Computed values

According to r2SCAN, tetragonal AuC2Rb in P4/mmm has an E_f of 0.06 eV per atom. At the HISS level, monoclinic Pb3Rb2Te5 in C2/m shows a calculated band gap of 0.36 eV. According to r2SCAN, orthorhombic CoMo3Rh4 in Cmm2 has a compression modulus of 272 GPa. At the evGW0@r2SCAN level, trigonal CdSe2Sn in P3m1 shows a calculated band gap of 0.92 eV.